Computed values

Calculations on a two-dimensional (2D) nanosheet of monoclinic TaNbS2Se2 [C2/m] (2-layer-thick film) with PBE yield a density of states within about 0.2 eV of the Fermi level of 0.512 states/eV per atom.

Calculations on a two-dimensional (2D) nanosheet of rhombohedral ScSbSe2Te [R3m] (2-layer-thick film) with SCAN (remark: doubtful) yield an electron affinity of 3.82 eV.

With PBE+U, we obtain for a neutral V_Se center in rhombohedral ordered MnTe0.5Se0.5 [R-3m] (28-atom host supercell) (remark: doubtful) a net spin moment of the cell of 0.453 μB and a largest spin moment on one atom of 4.457 μB.

Calculations on the tetragonal Al3PAs2 (100) surface [I-4m2] (7.9-Å-thick slab) with HSE06 yield a calculated smallest direct gap of 2.358 eV.

With PBEsol, we obtain for a Cd_Al center in tetragonal Al2AsPO8 [I-4] (site fraction 1/4) a net spin moment of the cell of 1 μB and a largest spin moment on one atom of 0.154 μB.

Calculations on tetragonal LiSbO2 [P4mm] with PBE0@PBE (remark: doubtful: the step to a band edge, which was taken from another method's bands, may not hold here) yield a calculated smallest direct gap of 2.727 eV.

With PBE, we obtain for a neutral In_Al center (site 1 of 2) in monoclinic In2GaAl2P5 [Cm] (30-atom host supercell) a mean outward shift of the defect site's first shell of neighbours of 0.148 Å and a largest shift of a host atom of 0.150 Å.

With r²SCAN+rVV10, we obtain for a two-dimensional (2D) nanosheet of 1T-platinum(IV) selenide (3-layer-thick film) a work function of 4.84 eV.

Calculations on a neutral V_Sb center (next to 4 Ni and 8 Pt) in tetragonal Pt3Ni3Sb2 [P-4m2] (32-atom host supercell) with PBEsol yield a mean outward shift of the defect site's first shell of neighbours of -0.063 Å and a largest shift of a host atom of 0.083 Å.

With r²SCAN+D3(BJ), we obtain for a neutral As_In center (site 2 of 4) in monoclinic In4GaAs4Sb [Cm] (30-atom host supercell) a calculated gap between filled and empty levels of 0.046 eV.

Calculations on the rhombohedral CdHgSSe (11-20) surface [R3m] (6.4-Å-thick slab) with HSE03 yield an electron affinity of 4.25 eV.

With r2SCAN, we obtain for the hexagonal TiNbAlC (11-20) surface [P-6m2] (4.6-Å-thick slab) a calculated band gap of 0.00 eV.

With PBEsol, we obtain for the tetragonal WCu (110) surface [P4/mmm] (3.7-Å-thick slab) a work function of 4.43 eV.

With PBEsol+D3(BJ), we obtain for the (10-10) surface of cinnabar HgTe [P3121] (5.5 Å film) an ionization energy of 4.17 eV. Experimentally, HgTe (F-43m) has an ionisation energy of 5.5 eV (photoelectric threshold).

Calculations on the (100) surface of LiMnAs [P4/nmm] (3.8 Å film) with PBEsol (remark: not the ground state) yield a density of states within about 0.2 eV of the Fermi level of 0.676 states/eV per atom, a spin polarisation near the Fermi level of -26.84 % and a largest spin moment on one atom of 3.003 μB.

Calculations on the tetragonal FeRu (110) surface [P4/mmm] (7.3-Å-thick slab) with PBEsol (remark: doubtful) yield a mean distance to the nearest neighbour of 2.397 Å, a distance between the film's outermost nuclei of 5.406 Å and a shortest distance between two atoms of 2.374 Å.

With LDA, we obtain for the hexagonal trisodium bismuthide (0001) surface [P6_3/mmc] (9.6-Å-thick slab) an ionization energy of 3.03 eV.

With PBE, we obtain for a neutral V_C center (site 1 of 2) in trigonal Ti3Ta3Al2C4 [P-3m1] (supercell size: 48 atoms, reference: pure elements) (remark: doubtful: it includes the strain energy of another functional's geometry) a formation energy of 2.61 eV.

Calculations on monoclinic Mg2SnBr6 [C2/m] with PBE0@PBE yield a calculated smallest direct gap of 4.335 eV.

With PET-OMat-S (machine-learned potential), we obtain for the rock-salt scandium monophosphide (110) surface [Fm-3m] (7.4-Å-thick slab) a surface energy of 1.47 J/m2.

With PBEsol, we obtain for a (111)-oriented slab of zirconium (Zr) (film thickness ~10 Å) a lattice constant a of 3.157 Å, a mean distance to the nearest neighbour of 3.041 Å and a height between the outermost atoms of 7.488 Å.

Calculations on an O_N center (next to 1 Ge and 2 Si) in tetragonal ordered Ge0.5Si2.5N4 [I-4] (site fraction 1/16) with PBE yield a lattice constant a of 6.574 Å, a lattice constant c of 6.684 Å, a mean distance from the doped site to its 3 nearest neighbours of 1.899 Å and a change in volume per atom of 1.687 %.

Calculations on tetragonal AlAg [P4/mmm] with MS2 yield a density of states within about 0.4 eV of the Fermi level of 0.356 states/eV per atom.

Calculations on a neutral Ga vacancy (site 1 of 2) in ScGa2AlO6 [R3] (40-atom cell) with PBE yield a net spin moment of the cell of 2.998 μB and a largest spin moment on one atom of 0.441 μB.

Calculations on orthorhombic MgHf2O5 [Cmcm] with rSCAN yield a calculated smallest direct gap of 5.480 eV.

Calculations on cubic Fe2CoRh [Fm-3m] with PBE (remark: doubtful: it includes the strain energy of another functional's geometry) yield a formation energy of 0.00 eV/atom.

Calculations on the hexagonal RuPt (11-20) surface [P-6m2] (9.6-Å-thick slab) with PBEsol+SOC (remark: doubtful) yield a density of states within about 0.2 eV of the Fermi level of 1.538 states/eV per atom.

With PET-OMat-S (machine-learned potential), we obtain for a (11-20)-oriented surface of rhombohedral dimolybdenum nitride (Mo2N) [R-3m] (5.8-Å-thick slab) a surface energy of 2.43 J/m2.

Calculations on a neutral V_Si center in zinc-blende Si0.5Sn0.5 (32-atom host supercell) with HSE06 (remark: doubtful: the moment doesn't fit the electron count, so bands are partly filled on this k-mesh) yield a calculated widest gap near the Fermi level of 0.242 eV, a calculated gap between filled and empty levels of 0.000 eV, a net spin moment of the cell of 0.513 μB and a largest spin moment on one atom of 0.058 μB.

With PET-OMat-S (machine-learned potential), we obtain for a neutral Sb-on-Ga antisite (site 2 of 4) in Ga4Al2P5Sb [P1] (24-atom cell, from the pure elements) a formation energy of 2.54 eV.

With r2SCAN, we obtain for the trigonal MgZnSSe (11-20) surface [P3m1] (4.0-Å-thick slab) a mean distance to the nearest neighbour of 2.336 Å, a distance between the film's outermost nuclei of 2.649 Å and a shortest distance between two atoms of 2.254 Å.

With PET-OMat-S (machine-learned potential), we obtain for a neutral N interstitial in Mg2SnSiN4 [I-4] (32-atom cell, from the pure elements) a formation energy of 3.31 eV.